Computed values

According to ωB97M-V/SMD//B3LYP-D4 with no outer waters, [Cu(C4H4NO2)(H2O)4]⁺(aq) (square pyramidal, doublet, ligand bound by 1 amide N; ligand, in any protonation state: succinimidate) has a Wiberg bond order from Cu to the ligand's amide N of 0.28, a lowest Wiberg bond order from Cu to water of 0.07 and a highest Wiberg bond order from Cu to water of 0.20.